DFT results

| Compound | Symmetry | Case | Functional | Remark | Result |
|---|---|---|---|---|---|
| adsorbate-free β-Ga$_2$O$_3$(010) surface | - | band of the skeletal bend at N bonded to two C and two Ga (mixed with the Ga-N stretch of N bonded to two C and two Ga; skeletal bend at Ga bonded to N and three O; one mode per cell) at the reacting site after the step SiMe3(NMe2) → SiMe3* + NMe2*, cell area 1.4 nm² | r2SCAN+rVV10 | such values missed their lab check in r2SCAN+rVV10; the product may have lower forms | harmonic wavenumber 525 cm^-1; harmonic frequency with H replaced by D 475 cm^-1 |
| (101)-oriented alpha-cristobalite SiO$_2$ with 4.9 Q3 Si-OH surface sites per nm² | - | gain peak (mostly the O-H stretch of hydrogen-bonded OH bonded to Si; the higher in wavenumber of 2 such) in the infrared difference spectrum (after less before, reacting groups only, field normal to the surface, 20 cm-1 line width) of the step O-HfCl3* + HCOOH → O-HfCl2(O2CH)* + HCl (earlier: HfCl4 binds at O-H and loses Cl as HCl), cell area 1.6 nm² | r2SCAN+rVV10 | such values missed their lab check in r2SCAN+rVV10; the product may have lower forms | harmonic wavenumber 3693 cm^-1 |
| bare Mo(110) | - | band of the skeletal bend at CH bonded to two C and two Mo (mixed with the bend of CH bonded to two C and two Mo; the higher in wavenumber of 2 such; one mode per cell) at the reacting site before the step C5H5* → C5H4* + H* (earlier: Cp is adsorbed alone), 1.1 nm² cell | r2SCAN+rVV10 | such values missed their lab check in r2SCAN+rVV10 | harmonic wavenumber 726 cm^-1; harmonic frequency with H replaced by D 700 cm^-1 |
| alpha-quartz GeO$_2$ | - | substitutional Al on the Ge site next to substitutional P on the Ge site, charge 0, C1 symmetry, local vibrational mode: the 2nd highest of 12, mainly a stretch of O-P | RPBE at r2SCAN's lattice | its lab check passed, but had no case like this | harmonic wavenumber 1008 cm^-1 |
| AsGa | - | substitutional B on the Ga site next to substitutional Zn on the Ga site, charge -1, Cs symmetry, local vibrational mode: the 3rd highest of 3 | HSE06 at r2SCAN's lattice | - | harmonic vibrational frequency (64-site supercell, single k-point) 495 cm^-1 |
| cubic O$_3$Y$_2$ | Ia$\bar{3}$ | substitutional Al on the Y site next to substitutional N on the O site, charge +3, C1 symmetry, local vibrational mode: the 2nd highest of 6 | DFT-r2SCAN | its lab check passed, but had no case like this | harmonic wavenumber 765 cm^-1; harmonic wavenumber after ¹⁶O → ¹⁸O isotopic substitution of one oxygen atom 1.76 Å from the defect's aluminum 750 cm^-1 |
| GaN | - | substitutional B on the Ga site next to interstitial N, charge 0, Cs symmetry, local vibrational mode: the 2nd highest of 10, shared by the defect's N and B | DFT-r2SCAN | - | harmonic wavenumber 957 cm^-1; harmonic LVM frequency (defect nitrogen as ¹⁵N instead of ¹⁴N) 952 cm^-1; harmonic wavenumber ν̃ after ¹¹B → ¹⁰B isotope substitution of the defect boron atom 984 cm^-1; harmonic LVM frequency (¹⁵N instead of ¹⁴N on one atom 1.36 Å away from the defect nitrogen) 952 cm^-1 |
| amorphous InGaZnO$_4$ surface with 6.9 OH groups per nm² | - | band of the O-H stretch of OH bonded to Hf and In (one mode per cell) at the reacting site after the step O-HfCl3* + H2O → O-HfCl2(OH)* + HCl (earlier: HfCl4 binds at O-H and loses Cl as HCl), cell area 1.2 nm² | DFT-PBEsol | such values missed their lab check in r2SCAN+rVV10; one small patch, and a learned potential made the glass; other bonds also changed, which the equation doesn't show; the product may have lower forms | harmonic wavenumber 3624 cm^-1 |
| hydroxylated monoclinic HfO2(001), with 7.6 bridging OH per nm² | - | band of the bend of OH bonded to two Hf (the 2nd highest in wavenumber of 4 such; one mode per cell) at the reacting site after the step O-H* + O-HfCl3* → (O)2HfCl2* + HCl (earlier: HfCl4 binds at O-H and loses Cl as HCl; one surface proton had also moved), 1.1 nm² cell | rev-vdW-DF2 | such values missed their lab check in r2SCAN+rVV10; the product may have lower forms | harmonic wavenumber 793 cm^-1 |
| bare Ru(0001) | - | band of the C-C stretch of CH3 bonded to C (mixed with the rock of CH3 bonded to C; symmetric N-C stretch of CH bonded to two C and N; the 2nd highest in wavenumber of 4 such; one mode per cell) at the reacting site after the step SiH3(NiPr2) → SiH3* + NiPr2*, 1.0 nm² cell | r2SCAN+rVV10 | such values missed their lab check in r2SCAN+rVV10; the product may have lower forms | harmonic wavenumber 925 cm^-1 |
| β-Si$_3$N$_4$(0001) with NH$_2$ and NH coverages of 6.0 and 6.0 nm⁻² | - | band of the bend of CH bonded to two C and Ru (mixed with the wag of CH2 bonded to two C; the 2nd highest in wavenumber of 7 such; one mode per cell) at the reacting site after the step Ru(chd)(CO)3 → Ru(chd)(CO)2* + CO (chd = 1,3-cyclohexadiene), cell area 1.5 nm² | r2SCAN+rVV10 | such values missed their lab check in r2SCAN+rVV10; the product may have lower forms | harmonic wavenumber 1349 cm^-1; harmonic frequency with H replaced by D 1167 cm^-1 |
| 4H-SiC(0001), with one H on each top Si atom | - | band of the torsion of CH3 bonded to N (mixed with the skeletal bend at Hf bonded to three N and Si; rock of CH3 bonded to N; 4 modes per cell) at the reacting site after the step Si-H* + Hf(NMe2)4 → Si-Hf(NMe2)3* + HNMe2, 1.0 nm² cell | DFT-PBEsol | the product may have lower forms | harmonic band position averaged over modes with intensities as weights 330 cm^-1 |
| Si(110) surface with all other sites capped by H | - | band of the Si-N stretch of NH2 bonded to Si (one mode per cell) at the reacting site after the step NH3(g) → NH2* + H* (at two bonded surface atoms (bare Si and bare Si)), cell area 1.3 nm² | rev-vdW-DF2 | the product may have lower forms | harmonic wavenumber 796 cm^-1 |
| Si$_{0.5}$Ge$_{0.5}$(100) surface with OH on the dimer Si and H on the dimer Ge, in a zigzag pattern along each row | - | band of the Ge-H stretch of GeH bonded to Ge and two Si (one mode per cell) at the reacting site before the step O-H* + Hf(NMe2)4 → O-Hf(NMe2)3* + HNMe2, cell area 1.2 nm² | r2SCAN+rVV10 | one random arrangement of the alloy | harmonic wavenumber 2035 cm^-1; Morse-corrected vibrational frequency 1954 cm^-1; harmonic frequency with H replaced by D 1449 cm^-1 |
| corundum (Al$_2$O$_3$) | - | substitutional C on the Al site next to substitutional Mg on the Al site, charge +3, C1 symmetry, local vibrational mode: the 2nd highest of 3 | PBEsol at r2SCAN's lattice | its lab check passed, but had no case like this; the ground state's spin is unsure | harmonic wavenumber 1346 cm^-1 |
| cubic (zinc-blende) ZnS(110) with H$_2$S adsorbed two-thirds molecularly and one-third dissociatively as SH and H, at one molecule per surface Zn site | - | band of the rock of SH2 bonded to Zn (mixed with the wag of SH2 bonded to Zn; 2 modes per cell) at the reacting site after the step S-H* + SiMe3(NMe2) → S-SiMe3* + HNMe2, cell area 1.2 nm² | DFT-PBEsol | the product may have lower forms | harmonic band position averaged over modes with intensities as weights 655 cm^-1 |
| 2H-S$_2$W | P6$_3$/mmc | W monovacancy next to the H interstitial, 2H polytype, at the measured lattice, charge -1, Cs symmetry, local vibrational mode: the highest of 3, mainly a stretch of S-H | RPBE | the ground state's spin is unsure | harmonic wavenumber 2495 cm^-1 |
| HfSiO4 | I41/amd | B on Si's site next to La on Hf's site, charge 0, Cs symmetry, local vibrational mode: the 3rd highest of 3, in a phonon gap | RPBE at r2SCAN's lattice | its lab check passed, but had no case like this | harmonic wavenumber 707 cm^-1 |
| 2×1-reconstructed (100) face of germanium with each row consisting of identically oriented SH–Ge–Ge–H dimers | - | band of the rock of CH3 bonded to Si (mixed with the antisymmetric Si-C stretch of CH3 bonded to Si; bend of SH bonded to Ge; the 2nd highest in wavenumber of 3 such; 2 modes per cell) at the reacting site after the step S-H* + SiMe3(NMe2) → S-SiMe3* + HNMe2, cell area 1.3 nm² | DFT-PBEsol | the product may have lower forms | harmonic band position averaged over modes with intensities as weights 735 cm^-1 |
| clean Rh(111) | - | band of the in-plane vibration of H bonded to three Rh (the lower in wavenumber of 2 such; one mode per cell) at the reacting site after the step SiH2Cl* → SiH2* + Cl* (earlier: SiH2Cl2 dissociates at its bond to Cl), cell area 1.0 nm² | DFT-PBEsol | such values missed their lab check in r2SCAN+rVV10; the product may have lower forms | harmonic wavenumber 607 cm^-1 |